* TaN(001)/m-HfO₂(001)/TaN(001) stack, Ta atom (bonded to 1 O at 2.02 Å and 5 N at 2.06 to 2.22 Å; bonded to the added O; 2.3 Å into the electrode from the electrode's outer plane) at interstitial O (3.4 Å into the electrode from the electrode's outer plane) in a stack: PBEsol ΔSCF on r²SCAN geometries (remark: atoms' shifts narrowly missed their lab check; one small model of the interface; the stack has a lower, rebuilt form; includes a wider rearrangement of the stack) Ta 4f binding energy relative to gas-phase TaF₅ (solid referenced to the Fermi level, gas to the vacuum level) -11.10 eV, Ta 4f XPS chemical shift from the mean line of the electrode interior in the defect-free stack 0.40 eV, Ta 4f binding energy shift due to initial-state effects, relative to the line averaged over the electrode interior before the defect is introduced 0.36 eV, final-state contribution to the Ta 4f core-level shift relative to the mean line inside the electrode without the defect 0.04 eV
* a-Ta₂O₅ between two TiN(001) contacts, Ta atom (bonded to 6 O at 1.81 to 2.24 Å; 3.1 Å into the amorphous Ta2O5 from the electrode's outer plane) in a stack: r²SCAN ΔSCF (remark: atoms' shifts narrowly missed their lab check; one small model of the interface; a final state screened by an electron from the metal, up to 1 eV under the poorly screened one; the oxide's binding energies are probably too high) Ta 4f binding energy relative to gas-phase TaF₅ (solid referenced to the Fermi level, gas to the vacuum level) -10.04 eV